Simulation summary

ordered BaS<sub>0.25</sub>Se<sub>0.75</sub> (space group P4/mmm); r2SCAN (remark: without LO-TO splitting); highest-frequency Γ mode without LO–TO splitting: 195 1/cm